HSE06 (partly with r²SCAN force constants) + T-matrix and Boltzmann transport predicts that a cadmium-on-gallium substitution in monoclinic Ga2O3 (octahedral Ga site, -1 charge state, free-carrier scattering neglected, defect concentration 1×10²⁰ cm⁻³, directionally averaged) (remark: the same calculation in r2SCAN missed its lab check on dopants that give free carriers; the defect's scattering is probably a little low) has a phonon thermal conductivity at 200 K of 21.1 W m-1 K-1, a phonon thermal conductivity at 400 K of 10.3 W m-1 K-1 and a phonon thermal conductivity at 600 K of 6.94 W m-1 K-1.

r²SCAN+rVV10 gives initially bare Si(111)-(2×2) adatom–rest-atom surface after adsorption of 2.0 HF per nm² (1.53 nm² surface cell) (remark: a rebuilt layer, which a real surface needn't reach) a N_broken (back bonds, per cell) of 6.

r²SCAN gives the fluorine-silicon pair (F_O–Si_La) in hexagonal La2O3 in P-3m1 (q = +2, O site (6 × La, 2.73 Å)) (remark: such values missed their lab check) an O 1s binding-energy shift from the defect-free crystal in the initial-state approximation (average of 2 atoms 1.7 Å from the defect center) of 0.71 eV, an initial-state O 1s core-level shift ΔEB with respect to the perfect crystal for the atom at 3.0 Å from the defect centre of 0.69 eV, an initial-state O 1s core-level shift ΔEB with respect to the perfect crystal for the atom at 3.2 Å from the defect centre of 0.88 eV, an initial-state O 1s core-level shift ΔEB with respect to the perfect crystal for the atom at 3.4 Å from the defect centre of 0.22 eV, an initial-state O 1s core-level shift ΔEB with respect to the perfect crystal for the atom at 3.5 Å from the defect centre of 0.19 eV and an O 1s binding-energy shift from the defect-free crystal in the initial-state approximation (average of 2 atoms 4.4 Å from the defect center) of 0.13 eV.

PBEsol at r²SCAN's lattice gives the aluminum-hydrogen pair (Al_Sc–H_i) in cubic Sc2O3 (charge +1, C1 symmetry, local vibrational mode: the 3rd highest of 3, a bend or wag of H across its bond to O) a harmonic frequency ω of 884 cm⁻¹.